Calculated properties

Fe4/Rh(111), without surface reaction | PBEsol (remark: the same calculation in r2SCAN+rVV10 missed its lab check) | E_upright/heaped − E_flat: 1.06 eV
4H-polytype SiC(0001) with every topmost Si atom bearing one OH, ordered monolayer of the silanetriol C7H10O3Si (O-H* + R-Si(OH)3 → O-Si(OH)2R* + H2O, R = benzyl), 4.88 molecules/nm², 2 per cell | r2SCAN+rVV10 on rev-vdW-DF2 geometries (remark: not checked against measurements; on the hexagonally stacked one of this polytype's two terraces; the silanes aren't cross-linked) | average reaction energy per adsorbate (uncoated surface and gas as reference, negative = favourable): -0.07 eV
MgO in Fm-3m, Au_Mg, net magnetization 2 μB (q = +1), 1 μB (q = 0) | r2SCAN (remark: the spin is unsure; such energies were too low in their lab check) | vertical transition energy for radiative electron capture, initial charge state +1: 2.61 eV | vertical excitation energy from the defect level to the CBM, initial charge state 0: 5.04 eV | vertical emission energy for radiative capture of a hole by the defect in charge state 0: 0.65 eV | vertical optical ionization energy, hole to the valence band, initial charge state +1: 3.08 eV
Ti2AlC in P63/mmc, Cl diffusing interstitially, easiest diffusion direction, lying in (001) | r2SCAN + harmonic transition-state theory (remark: not checked against measurements; one saddle of the network is mostly a move of host atoms, with an assumed prefactor; a lower path may have been missed; most of the impurity would be trapped at vacancies, so a measured diffusivity would be lower) | log₁₀ D (D in m²/s) at 100 °C: -21.1 | log₁₀ D (D in m²/s) at 400 °C: -14.2 | log₁₀ D (D in m²/s) at 800 °C: -11.0 | activation energy for diffusion from the Arrhenius slope at 400 °C: 1.16 eV | log10 of the diffusion pre-exponential factor D0 (m²/s) at 400 °C: -5.5
amorphous SiO2 with 4.1 F atoms/nm², C atom (bonded to H, 2 C and Hf; one of 5 alike) of intact adsorbed HfCp(NMe2)3, surface coverage 0.69 nm⁻² | HSE06 ΔSCF on r2SCAN+rVV10 geometries (remark: its lab check passed, but had no case like this; one small patch, and a learned potential made the glass; the surface is metastable, as it has a lower form) | C 1s BE (vs. E_vac of the adsorbate-free surface, one-point calibration to experiment): 290.54 eV
diamond-cubic Ge in Fd-3m, In on Ge's site next to S on Ge's site, at the measured lattice, charge 0, spin 1/2, about C3v symmetry, nucleus: S with 3 Ge at 2.47 to 2.48 Å and 1 In at 2.65 Å, part of the defect, 2.47 Å from the atom with the most spin | r2SCAN on HSE06 geometries (remark: the cell is far too small for this state; sensitive to the k-mesh; the isotropic part lacks core polarization) | isotropic hyperfine parameter a for ³³S: 245 MHz | ³³S axial hyperfine coupling constant b (where A∥ = a + 2b): 4.26 MHz
amorphous 1:4:1 indium-gallium-zinc oxide, Ga atom (bonded to 4 O; 3.55 Å from the defect) at an O vacancy (charge 0; the missing O was bonded to 1 In and 2 Ga; nearest metals Ga at 1.3 Å, In at 1.9 Å, Ga at 2.0 Å, Zn at 3.3 Å and Ga at 3.4 Å) | LAK on r2SCAN geometries (remark: such values missed their lab check; a learned potential made the glass) | ⁷¹Ga NMR quadrupolar coupling parameter C_Q: -16.9 MHz
MoSSe/MoSSe bilayer whose lower layer has its S side up and upper layer its S side down (Se-Mo-S then S-Mo-Se from the bottom), sliding from AbA BcB to AbA CaC, εxx = εyy = +2%, atomic planes listed from the bottom, A/B/C for anions and a/b/c for cations | HSE06-D3(BJ) on r2SCAN+rVV10 geometries (remark: not checked against measurements) | change in the electrostatic potential step (top vacuum minus bottom vacuum): 128.8 mV | magnitude of ΔP_2D/2 on switching (out-of-plane dipole per unit area): 0.570 pC/m
polar orthorhombic (Pca21) Hf0.5Zr0.5O2 with Zn on 3.12% of the cation sites and compensating vacancies on 1.56% of the O sites, clamped to the polar phase's (111) plane at +2% biaxial strain, in its own lowest orientation, one quasi-random Zr16Hf15ZnO63 cell | PBEsol (remark: not checked against measurements) | shortest pseudocubic lattice parameter: 5.076 Å | middle pseudocubic lattice parameter: 5.096 Å | longest pseudocubic lattice constant: 5.289 Å
alpha-Al2O3 in R-3c, C on O's site next to Ge on Al's site, charge +1, spin 1, about C1 symmetry | r2SCAN on HSE06 geometries | sum of Al atomic spin populations: 0.15 electrons | sum of C atomic spin populations: 1.43 electrons | sum of Ge atomic spin populations: 0.00 electrons | sum of O atomic spin populations: 0.42 electrons
acac adsorbed on Al/Cu-terminated θ-CuAl2(101), acac: acetylacetonate | rev-vdW-DF2 (remark: this method missed its lab check) | energy of formation from CH4(g), H2O(g) and H2(g): 3.36 eV
adsorbate-free Ni (111) facet, Cl atom (bonded to 3 Ni of the surface) of the adsorbed product of the step MoCl5 → MoCl4* + Cl*, surface coverage 1.20 nm⁻² | RPBE ΔSCF on r2SCAN+rVV10 geometries (remark: its lab check passed, but had no case like this; the product may have lower forms) | binding energy of the Cl 2p3/2 photoemission line (zero at the Fermi level, calibrated using one measured line): 198.48 eV
the reaction HfCp2Cl2* → Hf(cyclo[CCHCHCHCH])CpCl2* + H* on Si-terminated HfSi(210) (axes b < c < a) | harmonic transition-state theory on optB88-vdW//rev-vdW-DF2 (remark: the same calculation in rev-vdW-DF2 missed its lab check on barriers; an adsorbate's ring lies on the surface, and has nearly left its metal) | log10(k_rev/s⁻¹) at 300 °C, per site at unit coverages: 6.7
wurtzite GaN, Fe_Ga-Ge_Ga complex, charge +1, spin 5/2, about Cs symmetry, nucleus: N with 1 Ge at 1.88 Å, 2 Ga at 1.98 Å and 1 Fe at 2.01 Å, 2.01 Å from the atom with the most spin | DD-PBE0 on HSE06 geometries | ¹⁴N Fermi contact hyperfine constant: 4.71 MHz | ¹⁴N dipolar HFCC A_dip (A∥ = A_iso + 2A_dip): 1.02 MHz | CQ(¹⁴N): 1.45 MHz | atomic spin population (Voronoi partitioning): 0.142 electrons
amorphous 1:3:6 indium-gallium-zinc oxide, O atom (of a hydroxyl; neighbours Zn at 1.95 Å (which has 3 O), Zn at 2.00 Å (4 O), Zn at 2.22 Å (5 O); H at 0.976 Å; 0.98 Å from the defect) at interstitial H (charge -1; as a hydroxyl; nearest metals Zn at 2.4 Å, Ga at 2.4 Å, Zn at 2.5 Å, Zn at 2.6 Å and Ga at 2.6 Å) | r2SCAN ΔSCF (remark: a learned potential made the glass; metals trap two of the electrons, and in HSE06 such forms are almost never as stable as charge +1; includes a lasting rearrangement of the glass; without the cell's charged background, about 0.2 eV higher per unit of positive charge) | O 1s core-level shift (CLS) from the mean O binding energy in the pristine film: 0.57 eV
the reaction SiI2CH3* → CH3* + SiI2* on Si/Ti-terminated C54-TiSi2(131) (axes a < b < c) | optB88-vdW//rev-vdW-DF2 (remark: the same calculation in rev-vdW-DF2 missed its lab check; only an estimate, as no saddle converged) | activation energy (Ea) relative to the adsorbed reactant state: 1.42 eV
H-occupied O vacancy in amorphous In-Nb oxide with In:Nb = 5:1 | HSE06 (relaxed in HSE06) (remark: a learned potential made the glass; not checked against measurements; the RPA puts such levels lower in energy; single trapped electrons weren't searched, and may be lower in hybrids; some of its traps are shallow in r2SCAN, and may ionise in a larger cell) | standard deviation of the (+1/-1) charge transition level over sites: 0.26 eV | σ[ε(+1/-1)] over sites, any downhill hops included for each charge state: 0.25 eV
the aqueous cleavage of the Sc-N bond of ScF2(H2O)-NHSc(OH)2(H2O) (a cluster model of ScN) by HF, 3 further explicit waters, etchant at 1 mol/L, a path on which the metal first binds the new group | LC-ωPBE-D3(BJ)/SMD//B3LYP-D4 (remark: this method missed its lab check; the change with temperature is unreliable; the metal has fewer neighbors than in many solids, so may react far more easily than its film; the metal may hold too few waters; ωB97M-V's barriers on metals are below measured ones; forms with a further bridge, which can be much lower, were left out) | decadic logarithm of the Eyring–Polanyi rate per bond in s⁻¹ at 80 °C with etchant at 1 mol dm⁻³: 5.3
CoSi2 in Fm-3m, self-supporting film (orientation (110), thickness 1.13 nm), 6 atomic layers thick, top surface covered by an ordered chlorine overlayer at 5 atoms nm⁻², T = 300 K, current ∥ [1-10] | r2SCAN (remark: not checked against measurements) | ballistic conductance per width G/W at -0.2 eV relative to the Fermi level: 7.14 G₀/nm | ballistic conductance per width G/W at -0.1 eV relative to the Fermi level: 7.70 G₀/nm | ballistic conductance per width G/W at +0.1 eV relative to the Fermi level: 8.99 G₀/nm | ballistic conductance per width G/W at +0.2 eV relative to the Fermi level: 9.29 G₀/nm
initially adsorbate-free p(2×2) asymmetric-dimer Si(100) slab with F added at an areal density of 13.5 nm⁻², one impact of a neutral 25 eV Ne atom, normal incidence, b(F) = 0.72 Å and b(Si) = 1.81 Å, with F 1.0 Å above and Si 0.2 Å below the top, Ts = 0 K | RPBE on r2SCAN geometries (remark: not checked against measurements; one trajectory, not a mean; too near zero to tell its sign) | net energy change of the relaxed slab plus any departed species at rest, relative to the pristine slab and the free projectile: -0.22 eV
Pt(111)/wz-AlN(0001)/Pt(111) heterostructure under short-circuit conditions, 8 cation planes thick, fcc Pt strained to fit the film, abrupt single-domain model, with 1/3 H added for each outermost cation at its top interface, polarized toward the top interface | PBEsol with a finer k-mesh on r2SCAN+rVV10 geometries (remark: not checked against measurements; an electrode reconstructed; an electrode reconstructed in the reference capacitor; includes any change in the interface's reconstruction) | H incorporation energy at the interface vs. the stoichiometric interface and H2 at 0 K (uncorrected): 0.06 eV per H added
gas-phase dissociative electron attachment e⁻ + InCl2(NEtMe) → InCl2 + NEtMe⁻ | CCSD(T)//ωB97X-D3(BJ) (remark: not checked against measurements) | reaction threshold energy from thermochemistry at 0 K: 1.87 eV
an extra Zn atom in amorphous NbN, relaxed from the largest voids, mean over sites | PBEsol on r2SCAN geometries (remark: the same calculation in r2SCAN missed its lab check; a learned potential made the glass; other atoms move most in some hops; an estimate, as the glass settled further at some sites; single hops understate the barrier to diffusion) | solution energy at the saddle point of the lowest-barrier hop, relative to bulk Zn: 2.46 eV
clean p(2×2)-reconstructed Si0.5Ge0.5(100) surface with asymmetric dimers, F atom (in F5W; bonded to W; F-W 1.86 Å) of reacted WF6 (split into F5W (on Ge and Si) and F (on Si)), surface coverage 0.82 nm⁻² | HSE06 ΔSCF on r2SCAN+rVV10 geometries (remark: its lab check passed, but had no case like this; one random arrangement of the alloy; other products may be lower; less sure, as electrons probably drifted into a level that the hole pulls down) | F 1s BE (vs. E_vac of the adsorbate-free surface, one-point calibration to experiment): 689.44 eV
W_Si close to the SiO2–Si3N4 interface, at a depth of 1.2 Å in amorphous SiO2 from interface 2, with 1 N and 3 O nearest neighbors | TASK (remark: one site in one model; includes a wider rearrangement of the stack; not converged with the cell's size; the same calculation in HSE06 missed its lab check) | effective correlation energy U for defect charge q = -1: -0.33 eV
the reaction H2* → 2 H* on Mo(110) precovered with 3.6 PF3 per nm², 1.12 nm² cell | RPBE//rev-vdW-DF2 (remark: the clean surface's value is doubtful) | change in transition-state energy from the clean surface, with both energies relative to the gas: 0.06 eV
interstitial P at the Σ7 (321)[-111] symmetric tilt grain boundary in bcc W, one P atom per 0.38 nm² of boundary, pulled along its normal at 0 K with the lateral lattice held, 60-site bicrystal 5.5 Å across at its narrowest with boundaries 13 Å apart, strain counted from the clean bicrystal's length | r2SCAN (remark: not fully relaxed) | maximum void radius (center to nearest nucleus) at 21% strain: 3.3 Å | maximum relative lateral slip of neighbor atoms at 21% strain: 3.0 Å
vapor-phase conversion of RhCl(CO) into RhH(SiCl3)Cl(CO) via SiHCl3 oxidative addition | PBE0-D3(BJ)//ωB97X-D3(BJ) (remark: the same calculation in ωB97M-V missed its lab check on activation energies) | enthalpy change from the isolated reactants to the transition state of step 2 of 2 on the S = 1 surface at 298 K: 41.5 kJ/mol
amorphous 2:3:1 indium-gallium-zinc oxide, Ga atom (bonded to 4 O; 2.50 Å from the defect) at interstitial H (charge -1; as H on metal; nearest metals Ga at 1.6 Å, Ga at 2.3 Å, Ga at 2.5 Å, Ga at 2.7 Å and Ga at 3.0 Å) | HSE06 on r2SCAN geometries (remark: such values missed their lab check; a learned potential made the glass; usually not the lowest form at this charge) | ⁷¹Ga NMR quadrupolar coupling parameter C_Q: 20.4 MHz
structurally reorganized variant of NH2- and NH-bearing amorphous Si3N4, one impact of a neutral 25 eV He atom, along the normal, aimed 0.1 Å from the highest Si atom, closest distance of the line 0.60 Å to H 0.7 Å above the top and 0.66 Å to N at the top, with the slab at 0 K, depths taken from the host's highest atom, positive beneath, negative above | r2SCAN molecular dynamics (remark: one trajectory, not a mean; a learned potential made the glass) | projectile KE after 10.8 fs: 12.59 eV | projectile KE after 13.3 fs: 15.07 eV | projectile KE after 23.3 fs: 15.14 eV | projectile KE after 32.9 fs: 15.17 eV | projectile KE after 44.9 fs: 15.21 eV | projectile KE after 54.5 fs: 15.22 eV
amorphous indium-gallium oxide (3:1 In:Ga), hydroxyl's O at interstitial H (charge -1; with two electrons trapped on metals) | LAK ΔSCF on r2SCAN geometries (remark: a learned potential made the glass; most sites may ionize in a larger cell; some sites aren't minima in HSE06; some sites include a lasting rearrangement of the glass; most sites are probably less stable than at charge +1) | 1-standard-deviation spread of the O 1s XPS chemical shift over 32 sites: 0.46 eV
wurtzite AlN in P63mc, B on Al's site next to a vacancy of N, charge +2, spin 1/2, about Cs symmetry, nucleus: N with 4 Al at 1.83 to 1.93 Å, 3.12 Å from the atom with the most spin, mean of 2 alike | HSE06 | principal component of A(¹⁴N) with the smallest absolute value: 3.59 MHz | ¹⁴N principal hyperfine coupling constant (middle by magnitude): 3.63 MHz | largest-magnitude principal value of the ¹⁴N hyperfine tensor: 7.70 MHz | core-polarization contribution to the ¹⁴N isotropic hyperfine coupling constant: -1.19 MHz